Simulation summary

With PBE0-D3(BJ), we obtain for the gas-phase reaction BiI3 → BiI2 + I a reactant Bi-I distance to the leaving group of 2.794 Å, a sum of Wiberg-Mayer bond orders to the leaving ligand of 0.95, a relaxed force constant of the breaking bond of 135 N/m, an atoms-in-molecules (AIM) charge on the leaving ligand in the reactant of -0.35 e and a vertical electronic dissociation energy (unrelaxed fragments) of 234 kJ/mol.